At the r2SCAN meta-GGA level, the manganese palladium nitride Mn2PdN (R-3m, rhombohedral) shows an enthalpy of formation of -0.49 eV per atom.
At the r2SCAN meta-GGA level, aluminium nitride (AlN) (P4_2/mnm, tetragonal) shows an enthalpy of formation of -1.60 eV per atom. In the lab, AlN (P63mc) shows a formation enthalpy of -318 kJ/mol (298.15 K).
At the r²SCAN+rVV10 level, the potassium sodium gadolinium chloride K2NaGdCl6 (Fm-3m, cubic) shows an enthalpy of formation of -2.40 eV per atom.
According to r²SCAN+rVV10, Ca4Sb2N (I4/mmm, tetragonal) has an enthalpy of formation of -1.21 eV per atom.
At the r²SCAN+rVV10 level, the barium aluminum antimonide BaAl2Sb2 (R-3m, rhombohedral) shows an enthalpy of formation of -0.58 eV per atom.
According to r2SCAN meta-GGA, RbUO3Br (P2_1/m, monoclinic) has an enthalpy of formation of -2.84 eV per atom.
At the r2SCAN meta-GGA level, intermetallic Y4NiGa12 (Im-3m, cubic) shows an enthalpy of formation of -0.59 eV per atom.
According to r2SCAN meta-GGA, the tungsten manganese aluminum carbide W2Mn4Al3C3 (C2/c, monoclinic) has an enthalpy of formation of -0.12 eV per atom.
According to r2SCAN meta-GGA, the calcium rhodium palladium arsenide CaRhPdAs2 (I-4m2, tetragonal) has an enthalpy of formation of -0.78 eV per atom.
At the r²SCAN+rVV10 level, the cesium copper cadmium sulfide CsCuCdS2 (Cmme, orthorhombic) shows an enthalpy of formation of -0.88 eV per atom.
According to r2SCAN meta-GGA, intermetallic Ba6PdPtAu (P-31c, trigonal) has an enthalpy of formation of -0.58 eV per atom.
At the r2SCAN meta-GGA level, YPdAl6 (P4/mmm) shows an enthalpy of formation of -0.47 eV per atom.
According to r2SCAN meta-GGA, intermetallic ZrNi4Cd (F-43m, cubic) has an enthalpy of formation of -0.34 eV per atom.
At the r²SCAN+rVV10 level, C11H6O3 (C2/c, monoclinic) shows an enthalpy of formation of -0.21 eV per atom.
At the r2SCAN meta-GGA level, BaSrPuO6 (P312) shows an enthalpy of formation of -2.56 eV per atom.
At the r2SCAN meta-GGA level, intermetallic Rh2Al (Cmcm, orthorhombic) shows an enthalpy of formation of -0.70 eV per atom.